First-principles data

Task: estimate the r2SCAN meta-GGA result for an O atom (bonded to 4 In at 2.12 to 2.25 Å) in a-InGaO (In:Ga = 2:1) (quenched structure 2, no defects) (remark: such values missed their lab check; a learned potential made the glass; the sign means little, as η is near 1).
Answer: ¹⁷O QCC (C_Q) 1.91 MHz and EFG tensor asymmetry 0.98